First-principles data

4H-SiC (P63mc), interstitial P by G0W0 from r2SCAN + r2SCAN relaxation energies (remark: a lower state may be missing; an unsure finite-size correction; the host's gap may be too narrow; not converged with the cell's size; not checked against measurements) => trap level Et − Ev (+3/+1) 1.09 eV